Calculations on MnVS4 (#10) with r²SCAN+rVV10 yield a layer work function of 6.00 eV, a layer net moment of 4.01 μB per formula unit, a layer thickness between outermost nuclei of 2.74 Å, a layer strain when freed of -0.5 %, a layer spacing in the crystal of 5.59 Å and a shortest contact between layers of 3.46 Å.
Calculations on Nb2MoS6 (C2/m) with r²SCAN+rVV10 yield a layer work function of 5.82 eV, a layer thickness between outermost nuclei of 3.22 Å, a layer spacing in the crystal of 6.06 Å and a shortest contact between layers of 3.50 Å.
With r²SCAN+rVV10, we obtain for PdTiSe4 (#10) a layer work function of 5.43 eV, a layer thickness between outermost nuclei of 3.04 Å, a layer spacing in the crystal of 6.15 Å and a shortest contact between layers of 3.74 Å.
Calculations on Co3PdSe8 (#12) with r²SCAN+rVV10 yield a layer work function of 5.75 eV, a layer net moment of 0.29 μB per formula unit, a layer thickness between outermost nuclei of 2.78 Å, a layer spacing in the crystal of 5.03 Å and a shortest contact between layers of 3.08 Å.